DFT results

Q: What does DFT-r2SCAN give for monoclinic Na2NiZnO4 (sodium nickel zinc oxide) (space group #10) (-2.4% axial strain in the [100] direction)?
A: The maximum first-shell bond length around nickel is 1.929 Å and the mean lateral strain ε_lat is 0.606 %.